Ni substituting for Fe (16-fold site) in HfFe5 [F-43m] (1 in 20) was studied in r²SCAN, where its substitution energy equals 0.7 eV.